Compound	Space group	Case	experiment	Theory	Energy of formation [eV per atom]
aluminum antimonide	-	-	formation enthalpy = -50.2 kJ/mol	PW91	-0.22
HfSeTe	-	two-dimensional crystal	-	PET-MAD-S 1.6 (machine-learned potential)	-1.05
Al2PtTa	Pmc21, #26	-	-	PBEsol	-0.46
WSnSe4	Pmn21	-	-	rev-vdW-DF2	-0.28